Zn3FeTe4 [#115] | r2SCAN | maximum magnetic moment on an individual atom: 3.31 Bohr magnetons | saturation magnetization: 0.00 T | energy change from FM to the most stable non-FM ordering: -145 meV per magnetic atom
Li5FeN3 [#9] | r2SCAN | maximum magnetic moment on an individual atom: 2.64 Bohr magnetons | saturation magnetization: 0.00 T | energy change from FM to the most stable non-FM ordering: -144 meV per magnetic atom
TlPdBr3 [#63] | r²SCAN+rVV10 | maximum magnetic moment on an individual atom: 0.95 Bohr magnetons | saturation magnetization: 0.00 T | energy change from FM to the most stable non-FM ordering: -107 meV per magnetic atom
Li3EuCu5 [#166] | r2SCAN | maximum magnetic moment on an individual atom: 6.73 Bohr magnetons | saturation magnetization: 0.61 T | magnitude of the spin polarisation P at the Fermi energy: 30 % | energy change from FM to the most stable non-FM ordering: 0.0 meV per magnetic atom
Co3Ir [#194] | r2SCAN | maximum magnetic moment on an individual atom: 2.02 Bohr magnetons | saturation magnetization: 1.60 T | magnitude of the spin polarisation P at the Fermi energy: 59 % | energy change from FM to the most stable non-FM ordering: 44 meV per magnetic atom
Cs2MnTe2 [#72] | PBE | maximum magnetic moment on an individual atom: 4.11 Bohr magnetons | saturation magnetization: 0.00 T | energy change from FM to the most stable non-FM ordering: -145 meV per magnetic atom
RbBiCo2O5 [#36] | r²SCAN+rVV10 | maximum magnetic moment on an individual atom: 2.51 Bohr magnetons | saturation magnetization: 0.00 T | energy change from FM to the most stable non-FM ordering: -274 meV per magnetic atom
MnFePt2 [#47] | PBE | maximum magnetic moment on an individual atom: 3.56 Bohr magnetons | saturation magnetization: 0.00 T | magnitude of the spin polarisation P at the Fermi energy: 0.0 % | energy change from FM to the most stable non-FM ordering: -193 meV per magnetic atom